{"formula": "GaP(110)/TiAl interface", "xc": "DFT (r2SCAN)", "interface energy [J m⁻²]": -0.280}
{"formula": "InP(001)/ZrSi2 interface", "xc": "DFT (r2SCAN)", "interface energy [J m⁻²]": -0.108}
{"formula": "CdSe(0001)/CaSi interface", "xc": "DFT (r2SCAN)", "interface energy [J m⁻²]": -2.13}
{"formula": "CdSe(000-1)/Nb interface", "xc": "DFT (r2SCAN)", "interface energy [J m⁻²]": 0.0644}
{"formula": "ErAs on InAs(001)", "xc": "DFT (r2SCAN)", "interface energy [J m⁻²]": 1.12}
{"formula": "Cd2SeTe(001)/Ga interface", "xc": "DFT (r2SCAN)", "interface energy [J m⁻²]": 0.353}
{"formula": "Mo on GaP(110)", "xc": "DFT (r2SCAN)", "interface energy [J m⁻²]": 1.17}
{"formula": "ZnTe(110)/TaC interface", "xc": "DFT (r2SCAN)", "interface energy [J m⁻²]": 1.49}
{"formula": "Si(001)/NiSi2 interface", "xc": "DFT (r2SCAN)", "interface energy [J m⁻²]": 0.497}
{"formula": "BP(110)/Li interface", "xc": "DFT (r2SCAN)", "interface energy [J m⁻²]": -0.638}
{"formula": "Si(111)/BaSi interface", "xc": "DFT (r2SCAN)", "interface energy [J m⁻²]": 0.516}
{"formula": "AlSb(001)/Ho interface", "xc": "DFT (r2SCAN)", "interface energy [J m⁻²]": -1.92}